First-principles data

[PET-OMat-S (machine-learned potential)] Mo₂Ru₃Ag₂Rh in Amm2: lowest optical phonon at the zone centre (negative if imaginary) = 53.28 cm⁻¹